Hf(NEtMe)4 adsorbed on W(110), with half a layer of O in threefold hollows (2×1), coverage 0.59 per nm², intact by r2SCAN+rVV10 (remark: partly dissociated, with a bond stretched by over 18%; at best metastable, as a reacted form is lower in r2SCAN+rVV10) → shortest bond from adsorbate N to surface W 2.35 Å, shortest bond from adsorbate Hf to surface O 2.21 Å, largest change in Hf-N bond length on adsorption 0.394 Å, largest change in C-N bond length on adsorption 0.057 Å, largest change in C-H bond length on adsorption -0.013 Å